| Compound | Case | Method | Remark | Result |
|---|---|---|---|---|
| the reaction Ni(CH3N(CH3)CHCH(CH3)O)* → Ni* + CH3N(CH3)CHCH(CH3)O* on Ni/Si-terminated NiSi(111) | - | harmonic transition-state theory on r²SCAN+rVV10//rev-vdW-DF2 | the same calculation in rev-vdW-DF2 missed its lab check on barriers | log10 of the forward rate constant in s⁻¹ at 200 °C 5.3; log10 of the forward rate constant in s⁻¹ at 300 °C 6.8; log10 of the forward rate constant in s⁻¹ at 400 °C 7.9; log10 of the reverse rate constant in s⁻¹ at 300 °C, per site at unit coverages 5.9 |
| the reaction Si3H8* + Cl* → SiH3SiH2SiH2* + HCl* on Si-terminated C54-TiSi2(111) precovered with 10.3 Cl per nm² | 1.36 nm² cell | harmonic transition-state theory on RPBE//rev-vdW-DF2 | the surface itself rearranges; the layer rearranges into a lower form than its reference; an adsorbed state may be short-lived; it may split as it lands; the layer has a lower arrangement that the search missed; the barrier may be too high, as the path starts above the reactants' lowest state; may include a further rebuilding of the surface | 200 °C forward rate constant per site at unit coverages, log10(k/s⁻¹) -26.5; 300 °C forward rate constant per site at unit coverages, log10(k/s⁻¹) -20.0; 400 °C forward rate constant per site at unit coverages, log10(k/s⁻¹) -15.4 |
| conversion of adsorbed CCC(CH3)CO and adsorbed oxygen into adsorbed CCC(CH2)CO and adsorbed OH on Ru(10-15) | - | harmonic transition-state theory on r²SCAN+rVV10//rev-vdW-DF2 | the same calculation in rev-vdW-DF2 missed its lab check on barriers | 200 °C forward rate constant per site at unit coverages, log10(k/s⁻¹) -1.5; 300 °C forward rate constant per site at unit coverages, log10(k/s⁻¹) 0.8; 400 °C forward rate constant per site at unit coverages, log10(k/s⁻¹) 2.5; log10 of the reverse rate constant in s⁻¹ at 300 °C, per site at unit coverages 4.0 |
| elementary step HCOOH* → COOH* + H* on CO-covered Rh(111) with 6.0 preadsorbed CO per nm² | surface cell area 1.01 nm² | harmonic transition-state theory on RPBE//rev-vdW-DF2 | - | log10 of the forward rate constant in s⁻¹ at 200 °C 4.6; log10 of the forward rate constant in s⁻¹ at 300 °C 5.8; log10 of the forward rate constant in s⁻¹ at 400 °C 6.7; log10 of the reverse rate constant in s⁻¹ at 300 °C, per site at unit coverages 4.5 |